Formula  Symmetry  Case  Theory  Remark  Result
monoclinic HfO₂  -  defect pair of hafnium-site silicon and the copper interstitial, charge state +1  DFT (r2SCAN)  such values missed their lab check  initial-state O 1s BE shift vs. pristine bulk (one atom at 1.6 Å from the defect center, lower-valued of 2 distinct environments there) 0.69 eV; O 1s BE(defective) − BE(pristine), initial state only, single atom, higher-valued of 2 kinds of site at 1.6 Å from the defect centre 0.80 eV; O 1s initial-state CLS (binding-energy scale, perfect-crystal reference) of one atom at a distance of 2.1 Å from the defect centre 0.22 eV; O 1s initial-state CLS (binding-energy scale, perfect-crystal reference) of one atom at a distance of 2.4 Å from the defect centre 0.48 eV; initial-state O 1s BE shift vs. pristine bulk (one atom at 2.6 Å from the defect center, lower-valued of 2 distinct environments there) -0.46 eV; O 1s BE(defective) − BE(pristine), initial state only, single atom, higher-valued of 2 kinds of site at 2.6 Å from the defect centre 0.49 eV
HfZrO4  Pc  Sr on Hf's site next to a vacancy of O, polar orthorhombic phase, Hf and Zr in alternate (001) planes, charge 0, on the O site with 2 Hf at 2.04 to 2.13 Å and 1 Zr at 2.17 Å  DFT (r2SCAN)  such values missed their lab check  O 1s initial-state CLS (binding-energy scale, perfect-crystal reference) of one atom at a distance of 3.0 Å from the defect centre 0.09 eV; initial-state O 1s BE shift vs. pristine bulk (one atom at 3.1 Å from the defect center, lower-valued of 2 distinct environments there) -0.56 eV; O 1s BE(defective) − BE(pristine), initial state only, single atom, higher-valued of 2 kinds of site at 3.1 Å from the defect centre 0.48 eV; O 1s initial-state CLS (binding-energy scale, perfect-crystal reference) of one atom at a distance of 3.3 Å from the defect centre 0.12 eV; initial-state O 1s BE shift vs. pristine bulk (one atom at 3.4 Å from the defect center, lower-valued of 2 distinct environments there) -0.38 eV; O 1s BE(defective) − BE(pristine), initial state only, single atom, higher-valued of 2 kinds of site at 3.4 Å from the defect centre 0.00 eV
alpha-quartz GeO2  P3121  vacancy of Ge next to a vacancy of O, charge -2  DFT (r2SCAN)  such values missed their lab check; an unsure alignment  O 1s initial-state CLS (binding-energy scale, perfect-crystal reference) of one atom at a distance of 3.1 Å from the defect centre -1.18 eV; O 1s initial-state CLS (binding-energy scale, perfect-crystal reference) of one atom at a distance of 3.5 Å from the defect centre -1.41 eV; O 1s initial-state CLS (binding-energy scale, perfect-crystal reference) of one atom at a distance of 3.7 Å from the defect centre -1.65 eV; Ge 2p initial-state CLS (binding-energy scale, perfect-crystal reference) of one atom at a distance of 4.0 Å from the defect centre -0.75 eV; O 1s initial-state CLS (binding-energy scale, perfect-crystal reference) of one atom at a distance of 4.5 Å from the defect centre -0.94 eV; Ge 2p initial-state CLS (binding-energy scale, perfect-crystal reference) of one atom at a distance of 4.5 Å from the defect centre -1.97 eV
periclase (MgO)  -  defect pair of magnesium-site gallium and magnesium-site scandium, charge state 0  DFT (r2SCAN)  such values missed their lab check  initial-state O 1s core-level shift (CLS) in binding energy vs. pristine bulk, mean over 2 atoms 1.8 Å from the defect centre -0.49 eV; initial-state O 1s core-level shift (CLS) in binding energy vs. pristine bulk, mean over 2 atoms 2.6 Å from the defect centre 0.54 eV; initial-state O 1s core-level shift (CLS) in binding energy vs. pristine bulk, mean over 2 atoms 2.7 Å from the defect centre -0.24 eV; initial-state O 1s core-level shift (CLS) in binding energy vs. pristine bulk, mean over 2 atoms 3.3 Å from the defect centre 0.29 eV; initial-state O 1s core-level shift (CLS) in binding energy vs. pristine bulk, mean over 2 atoms 3.4 Å from the defect centre 0.16 eV
hexagonal La₂O₃  -  defect pair of lanthanum-site germanium and lanthanum-site germanium, charge state 0  DFT (r2SCAN)  such values missed their lab check  O 1s initial-state CLS (binding-energy scale, perfect-crystal reference) of one atom at a distance of 0.9 Å from the defect centre 1.13 eV; O 1s initial-state CLS (binding-energy scale, perfect-crystal reference) of one atom at a distance of 2.1 Å from the defect centre 0.80 eV; initial-state O 1s core-level shift (CLS) in binding energy vs. pristine bulk, mean over 2 atoms 2.4 Å from the defect centre 0.45 eV; initial-state O 1s core-level shift (CLS) in binding energy vs. pristine bulk, mean over 2 atoms 2.9 Å from the defect centre 0.95 eV; initial-state O 1s BE shift vs. pristine bulk (one atom at 3.6 Å from the defect center, lower-valued of 2 distinct environments there) -0.23 eV; O 1s BE(defective) − BE(pristine), initial state only, single atom, higher-valued of 2 kinds of site at 3.6 Å from the defect centre -0.17 eV
β-Ga₂O₃  -  defect pair of gallium-site zinc and a native gallium interstitial, net charge +2, at the Ga lattice position having 4 O atoms 1.84 to 1.87 Å away  DFT (r2SCAN)  such values missed their lab check  O 1s initial-state CLS (binding-energy scale, perfect-crystal reference) of one atom at a distance of 1.5 Å from the defect centre 1.93 eV; initial-state O 1s core-level shift (CLS) in binding energy vs. pristine bulk, mean over 2 atoms 2.1 Å from the defect centre 0.69 eV; O 1s initial-state CLS (binding-energy scale, perfect-crystal reference) of one atom at a distance of 2.2 Å from the defect centre 0.23 eV; initial-state O 1s core-level shift (CLS) in binding energy vs. pristine bulk, mean over 2 atoms 3.1 Å from the defect centre 1.08 eV; O 1s initial-state CLS (binding-energy scale, perfect-crystal reference) of one atom at a distance of 3.2 Å from the defect centre 1.50 eV; initial-state O 1s core-level shift (CLS) in binding energy vs. pristine bulk, mean over 2 atoms 3.3 Å from the defect centre 0.93 eV
α-Al₂O₃  R3̄c, No. 167  defect pair of oxygen-site carbon and aluminum-site zirconium, charge state -1  DFT (r2SCAN)  such values missed their lab check  O 1s initial-state CLS (binding-energy scale, perfect-crystal reference) of one atom at a distance of 3.2 Å from the defect centre -0.47 eV; O 1s initial-state CLS (binding-energy scale, perfect-crystal reference) of one atom at a distance of 3.3 Å from the defect centre -0.67 eV; O 1s initial-state CLS (binding-energy scale, perfect-crystal reference) of one atom at a distance of 3.6 Å from the defect centre -0.37 eV; O 1s initial-state CLS (binding-energy scale, perfect-crystal reference) of one atom at a distance of 3.8 Å from the defect centre -0.68 eV